Calculated properties

When Tl$_4$PoSe$_5$ (I4/m) is calculated with r2SCAN+rVV10, the D(E$_F$) with spin-orbit interaction is 0.49 per eV per atom. When MoPaScO6 (P-31c) is calculated with r2SCAN meta-GGA, the D(E$_F$) with spin-orbit interaction is 0.03 per eV per atom. When HfInH (P-6m2) is calculated with r2SCAN meta-GGA, the D(E$_F$) with spin-orbit interaction is 0.27 per eV per atom. When Ti2NbPt (P42/mmc) is calculated with r2SCAN meta-GGA, the D(E$_F$) with spin-orbit interaction is 0.66 per eV per atom and the spin-orbit-corrected cohesive energy E$_{coh}$ is 5.85 eV atom⁻¹. When NiPd2I6 (C2/m) is calculated with r2SCAN+U+rVV10, the D(E$_F$) with spin-orbit interaction is 0.11 per eV per atom. When Sc$_8$P$_3$Te$_4$Se (R$\bar{3}$m) is calculated with r2SCAN meta-GGA, the D(E$_F$) with spin-orbit interaction is 0.42 per eV per atom. We ran r2SCAN meta-GGA on La$_3$HfPd$_{12}$ (P4/mmm) and found that its D(E$_F$) with spin-orbit interaction is 0.21 per eV per atom. We ran r2SCAN meta-GGA on Ni4IrSn (C2/m) and found that its D(E$_F$) with spin-orbit interaction is 0.87 per eV per atom. When ordered CuTe$_{0.5}$S$_{0.5}$ (P$\bar{4}$m2) is calculated with r2SCAN meta-GGA, the D(E$_F$) with spin-orbit interaction is 0.57 per eV per atom. When Ti$_3$Ir$_2$Pt (P4/mmm) is calculated with r2SCAN meta-GGA, the D(E$_F$) with spin-orbit interaction is 0.72 per eV per atom and the spin-orbit-corrected cohesive energy E$_{coh}$ is 6.25 eV atom⁻¹. When Sr$_2$Au$_4$Zn$_3$Bi (P$\bar{4}$m2) is calculated with r2SCAN meta-GGA, the D(E$_F$) with spin-orbit interaction is 0.39 per eV per atom. We ran r2SCAN+rVV10 on PdPt$_2$Se$_6$ (P$\bar{3}$1m) and found that its D(E$_F$) with spin-orbit interaction is 0.25 per eV per atom. When LaPt6B2 (P6/mmm) is calculated with r2SCAN meta-GGA, the D(E$_F$) with spin-orbit interaction is 0.32 per eV per atom and the spin-orbit-corrected cohesive energy E$_{coh}$ is 5.96 eV atom⁻¹. We ran r2SCAN meta-GGA on Ti$_4$TaNb$_2$ (P$\bar{1}$) and found that its D(E$_F$) with spin-orbit interaction is 1.42 per eV per atom and its spin-orbit-corrected cohesive energy E$_{coh}$ is 5.49 eV atom⁻¹. When Zr5MnSb3 (P-62m) is calculated with r2SCAN meta-GGA, the D(E$_F$) with spin-orbit interaction is 0.57 per eV per atom. We ran r2SCAN meta-GGA on BaAuSi (P2$_1$3) and found that its D(E$_F$) with spin-orbit interaction is 0.35 per eV per atom.